First-principles data

At the PBEsol level, InCuGdO$_4$ in #107 shows a magnetization M of 1.00 μB per atom.
According to PBEsol, CuAg$_2$Co in #25 has a magnetization M of 0.40 μB per atom.
According to LDA, CaMnO2 in C2/m has a magnetization M of 0.00 μB per atom.
At the PBEsol level, GaFe$_3$Zr$_2$ in #194 shows a magnetization M of 0.60 μB per atom.
At the HSE06 level, Nd$_4$PbSrO$_8$ in #38 (+3% biaxial (010) strain at constant perpendicular cell length) shows a magnetization M of 0.86 μB per atom.
At the WC level, Na2CoGeO4 in Pmn21 (spins alternating (001) planes) shows a magnetization M of 0.00 μB per atom.
At the PBEsol level, ZnMn$_2$S$_3$ in #12 (Immm ordered phase) (remark: not the ground state) shows a magnetization M of 1.43 μB per atom.
At the PBEsol level, Co4GaGe3 in R3 (+2% biaxial strain in the (11-20) plane) shows a magnetization M of 0.13 μB per atom.
According to PBE, ScFe4Al8 in I4/mmm has a magnetization M of 0.40 μB per atom.
According to PBEsol, LuGdTe2 in R-3m has a magnetization M of 1.71 μB per atom.
According to PBEsol, ZrFe$_2$BaO$_6$ in #123 has a magnetization M of 0.50 μB per atom.
At the PBEsol level, Ni$_3$MgO$_4$ in #166 (at a pressure of 3 GPa) shows a magnetization M of 0.00 μB per atom.